Simulation summary

Co diffusion along the Σ7 (321)[-111] symmetric tilt grain boundary in fcc Cu
functional: RPBE
remark: the same calculation in r2SCAN missed its lab check
Co–V pair migration energy along [-111] (Cu sites): 0.73 eV
Co–V pair migration energy along [1-45] (Cu sites): 0.73 eV
Co interstitial(cy) migration barrier along [-111]: 0.75 eV
Co interstitial(cy) migration barrier along [1-45]: 0.75 eV

Co diffusion along the coincidence interface of Cu(111) with C-terminated 3C-SiC(-1-1-1), 13:9 coincidence cell, rotation angle 13.9°, SiC strained by -1.4% and -1.4%
functional: RPBE
remark: the same calculation in r2SCAN missed its lab check; an idealized interface
Co–V pair migration energy along [-101] (Cu sites): 0.69 eV
Co–V pair migration energy along [1-21] (Cu sites): 0.69 eV